First-principles data

Pb monomer on Ru(0001) / r2SCAN+rVV10 (remark: this method missed its lab check on metal adatoms) / E_ads (vs. isolated atom, negative = bound): -4.344 eV
additional N atom in a-Ta50Si20N30, over-barrier hopping only, averaged over simulation cells / PBEsol + harmonic transition-state theory on rescaled r2SCAN geometries and vibrations (remark: not checked against measurements; the glass itself settled at a site, which makes this unsure; exchange with the host's own atoms wasn't searched, and may be easier; for H in metallic glasses such barriers are mostly above the measured ones; a learned potential made the glass; may be off by several orders of magnitude) / log₁₀ D (D in m²/s) at 25 °C: -43.3 / log₁₀ D (D in m²/s) at 100 °C: -35.9 / log₁₀ D (D in m²/s) at 400 °C: -22.8